Simulation summary

β-silicon nitride, platinum substitutional on silicon (Pt_Si), spin magnetic moments of 1 and 0 μB in charge states -1 and -2, respectively | r²SCAN (remark: the spin is unsure) | mass-weighted displacement ΔQ between charge states -1 and -2: 3.60 amu^½ Å | max. atomic displacement, -1/-2: 0.22 Å
α-Al2O3 (R-3c), vacancy of O, net spin 1 μB at charge +1 and 0 μB at charge 0 | r²SCAN | mass-weighted displacement ΔQ between charge states +1 and 0: 1.87 amu^½ Å | max. atomic displacement, +1/0: 0.21 Å
wurtzite gallium nitride, nickel in an interstitial position (Ni_i), spin magnetic moments of 1 and 0 μB in charge states +1 and 0, respectively | HISS | mass-weighted displacement ΔQ between charge states +1 and 0: 4.49 amu^½ Å | max. atomic displacement, +1/0: 0.46 Å
diamond cubic silicon, cobalt substitutional (Co_Si), spin magnetic moments of 2 and 3 μB in charge states -1 and -2, respectively | HSE06 | mass-weighted displacement ΔQ between charge states -1 and -2: 1.64 amu^½ Å | max. atomic displacement, -1/-2: 0.10 Å
O vacancy near the interface of SiO2 on Si(001) under 1.5% biaxial tension, site in the amorphous SiO2 film, 2.7 Å off interface 1, CN = 2 (Si) | HSE06 (remark: one site in one model; one charge is only metastable; not converged with the cell's size; this method missed its lab check; includes rebonding) | mass-weighted displacement ΔQ between charge states +2 and 0: 14.6 amu^½ Å
monoclinic HfO2 (P21/c), interstitial N, net spin 0 μB at charge +3 and 1 μB at charge +2 | HSE06 | mass-weighted displacement ΔQ between charge states +3 and +2: 2.69 amu^½ Å | max. atomic displacement, +3/+2: 0.15 Å
4H-silicon carbide (P6_3mc), iron in an interstitial position (Fe_i), total spin moment of 3 μB in the +1 charge state and 2 μB in the 0 charge state, with a metastable structure in the 0 charge state | DD-r2SCAN | mass-weighted displacement ΔQ between charge states +1 and 0: 1.21 amu^½ Å | max. atomic displacement, +1/0: 0.12 Å
α-quartz SiO2 (P3221), P on Si's site next to a vacancy of O, net spin 1 μB at charge 0 and 0 μB at charge -1, in a metastable form at charge -1 | DD-r2SCAN | mass-weighted displacement ΔQ between charge states 0 and -1: 3.05 amu^½ Å | max. atomic displacement, 0/-1: 0.35 Å
an O vacancy near the interface of amorphous ZrO2 on amorphous Al2O3, 5.2 Å into the amorphous Al2O3 from interface 2, at a site bonded to 3 Al | HSE06 (remark: one site in one model; a lower structure may be missing; this method missed its lab check; includes rebonding) | mass-weighted displacement ΔQ between charge states +2 and 0: 11.9 amu^½ Å
diamond-cubic germanium (Fd-3m), gold substitutional (Au_Ge), spin magnetic moments of 0 and 1 μB in charge states +1 and 0, respectively | DD-r2SCAN (remark: the spin is unsure; depends on the cell's size) | mass-weighted displacement ΔQ between charge states +1 and 0: 2.23 amu^½ Å | max. atomic displacement, +1/0: 0.08 Å
V_N defect in the interface region of SiO2 on GaN(1-100), z = 0.6 Å into GaN, with z = 0 at interface 2, site surrounded by 3 Ga and 1 Si nearest neighbours | HSE06 (remark: one site in one model; the defect moves or rebonds away from this site; this method missed its lab check; includes rebonding) | mass-weighted displacement ΔQ between charge states +1 and -1: 15.2 amu^½ Å
hexagonal La2O3 (P-3m1), Zr on La's site, net spin 1 μB at charge 0 and 0 μB at charge -1 | r²SCAN | mass-weighted displacement ΔQ between charge states 0 and -1: 2.19 amu^½ Å | max. atomic displacement, 0/-1: 0.09 Å
oxygen vacancy near the a-Al2O3/a-InGa3Zn2O8 interface, site in the amorphous Al2O3 film, 1.9 Å off interface 2, CN = 2 (Al) | HSE06 (remark: one site in one model; one charge is only metastable; not converged with the cell's size; this method missed its lab check; includes rebonding) | mass-weighted displacement ΔQ between charge states +1 and 0: 12.4 amu^½ Å
monoclinic IGZO (InGaZnO4) (P2/m), complex formed by a silicon substitutional on gallium and a vacant oxygen site (Si_Ga–Va_O), cation-ordered cell, O site with 1 Ga + 3 In neighbours and average bond length 2.15 Å, M = 0 μB at charge +3, M = 1 μB at charge +2 | HISS (remark: one charge is never the lowest (negative U); the pair isn't bound at some charges) | mass-weighted displacement ΔQ between charge states +3 and +2: 5.12 amu^½ Å | max. atomic displacement, +3/+2: 0.40 Å
baddeleyite (zirconia), ruthenium substitutional on zirconium (Ru_Zr), spin magnetic moments of 0 and 1 μB in charge states -2 and -3, respectively | HSE06 (remark: one charge is never the lowest (negative U)) | mass-weighted displacement ΔQ between charge states -2 and -3: 10.73 amu^½ Å | max. atomic displacement, -2/-3: 1.00 Å
HfSiO4 (I41/amd), vacancy of Hf, net spin 2 μB at charge +2 and 1 μB at charge +1, in a metastable form at charge +1 | HISS | mass-weighted displacement ΔQ between charge states +2 and +1: 2.68 amu^½ Å | max. atomic displacement, +2/+1: 0.17 Å
β-Ga2O3 (C2/m), Li on Ga's site, on the Ga site with 6 O neighbours at a mean 2.00 Å, net spin 1 μB at charge -1 and 0 μB at charge -2, in a metastable form at charge -1 | r²SCAN | mass-weighted displacement ΔQ between charge states -1 and -2: 1.31 amu^½ Å | max. atomic displacement, -1/-2: 0.09 Å
an O vacancy near the interface of HfO2 on Si(001), 5.2 Å into the amorphous HfO2 from interface 2, the lower (001) face of Si against HfO2, at a site bonded to 3 Hf | HSE06 (remark: one site in one model; one charge is only metastable; the defect moves or rebonds away from this site; a nearby site is lower; a lower structure may be missing; this method missed its lab check; includes rebonding) | mass-weighted displacement ΔQ between charge states +2 and +1: 22.4 amu^½ Å